Simulation summary

ZrSiO₄ with an amorphous structure, one Kr atom, at one cell's bottleneck, in a ring of 1 Zr, 6 Si and 7 O atoms, centred 1.67 Å from the nearest atom of the undisturbed glass, closest contact Kr to O 2.67 Å / r2SCAN+rVV10 (remark: a learned potential made the glass) / jump length across the barrier: 5.6 Å / Δr_max of the glass atoms (initial to final state of the jump): 1.1 Å / single-hop migration barrier from the shallower site (coarser settings): 0.80 eV / activation energy for that single hop out of the deeper well (coarser computational settings): 3.07 eV
Si adatom on single-layer 1T-HfSe₂ / r2SCAN+rVV10 (remark: this method missed its lab check on barriers; may depend on the cell and k-mesh) / lowest hopping diffusion barrier: 0.573 eV